{"compound": "ordered Hf0.25Ti0.75N(210) slab", "space_group": "Pm-3m", "system": "terminated by HfN (out of HfTiN2) over Ti2N2 and, on the other side, terminated by TiN (out of HfTiN2) over Ti2N2", "method": "r2SCAN", "mean surface energy [J/m²]": 2.29, "mean tensile surface stress averaged over directions [N/m]": 1.9}
{"compound": "Ba4Zr3O10", "space_group": "I4/mmm", "system": "substitutional F on the O site, 4e (0, 0, 0.21)", "method": "HSE06", "remark": "further charges may be stable", "transition level above valence band (+1/0) [eV]": 4.69, "transition level below conduction band (+1/0) [eV]": 0.00}
{"compound": "BaSrCa2Te4(10-1) slab", "space_group": "P2/m", "system": "terminated by Te over SrCa, from the bulk band edges", "method": "r2SCAN+rVV10", "electron affinity [eV]": 2.9}
{"compound": "beta-Li3TaO4", "space_group": "C2/c", "method": "r2SCAN with HSE06 band edges", "remark": "only lower bounds", "p type limit above valence band [eV]": 1.60, "n type limit below conduction band [eV]": 0.69}
{"compound": "Hf6FeGa2(0001) slab", "space_group": "P-62m", "system": "terminated by half a layer of Hf3Fe over Hf3Ga2", "method": "r2SCAN", "outer atoms move out from slab middle (Hf) [Å]": -0.25, "outer atoms move out from slab middle (Fe) [Å]": -0.05}
{"compound": "calcite-type ScBO3", "space_group": "R-3c", "system": "Be on B's site, in the growth that favours it most", "method": "r2SCAN with HSE06 band edges", "remark": "further charges may be stable", "formation energy with Fermi level in mid gap [eV]": 0.50}
{"compound": "Pt2Sn3(10-10) slab", "space_group": "P6_3/mmc", "system": "terminated by half a layer of Sn over PtSn", "method": "r2SCAN", "surface energy [J/m2]": 0.8}
{"compound": "CuCrHfS4(011) slab", "space_group": "Imma", "system": "terminated by half a layer of Cr over Cu, from the bulk band edges", "method": "r2SCAN", "electron affinity [eV]": 4.4}
{"compound": "Ce3B2N4(011) slab", "space_group": "Immm", "system": "terminated by half a layer of Ce over N", "method": "r2SCAN", "moment within spheres of topmost atoms (Ce) [μB]": 0.87}
{"compound": "Ca5Ga3", "space_group": "I4/mcm", "system": "(101) surface, ending in Ca over Ga, Ca, Ga, Ca and Ca", "method": "r2SCAN", "work function [eV]": 2.8}
{"compound": "Fe2CoGe", "space_group": "F-43m", "system": "(110) surface, ending in Fe2CoGe over Fe2CoGe", "method": "r2SCAN", "tensile surface stress averaged over directions [N/m]": 2.1}
{"compound": "Ag5(PO4)Se", "space_group": "P4/nmm", "system": "substitutional C on the O site, under the most favorable growth conditions for the defect", "method": "r2SCAN with HSE06 band edges", "remark": "further charges may be stable", "formation energy with Fermi level in mid gap [eV]": 5.22}